Computed values

crystal	space group	system	functional	result
V2CN	P4/mmm	on the lattice of Ti2CN	DFT (PBE)	density of states within about 0.2 eV of the Fermi energy 0.806 states/eV per atom; average Fermi velocity 3.896 10⁵ m/s; electron spin polarization in an energy window around E_F 3.13 %; maximum site-projected spin moment 0.149 μ_B
rhombohedral Sc₂Zn₃O₆	R3m, no. 160	lattice parameters set to Zn₃In₂O₆ values	DFT (PBEsol)	computed direct gap E_g,dir 1.853 eV